First-principles data

A surface Zn atom (bonded to 3 O, and to F of the adsorbate; 1.4 Å below the adsorbate-free surface's top heavy atom) beside reacted ClF3 (split into ClF2 (on O and Zn) and F (on Zn)) on hydroxylated wurtzite ZnO(0001) (5.6 bridging OH/nm²) (coverage 0.92 per nm²) was studied in PBEsol ΔSCF on r²SCAN+rVV10 geometries (remark: its lab check passed, but had no case like this; the slab has an unscreened polarization field; the slab's own field lowers the top's lines by roughly 0.2 eV against the substrate's; other products may be lower), where its core-level Zn 2p3/2 binding-energy shift (relative to the substrate's own line) equals 0.30 eV.